intermetallic Au4InAg in R3, +1% equibiaxial strain in (0001) by SevenNet-l3i5 (machine-learned potential) → energy difference ΔE with respect to the unstrained lattice 0.493 meV per atom, mean in-plane stress σ∥ (positive = tensile) 0.414 GPa
CoMn in R-3m, on the lattice of CoAl by PBE → net spin moment 1.91 Bohr magnetons per atom
LuAgOSe in I41md by PBEsol → ρ 8.778 g/cm^3, mean nearest-neighbour distance 2.289 angstrom, a 5.220 angstrom, c lattice constant 10.49 angstrom, d_avg (Lu site to first-shell neighbours) 2.029 angstrom
intermetallic CoPd in R-3m, [0001] axis strained uniaxially by -1.5% by MEAM (force field) → volume 13.2 Å³ per atom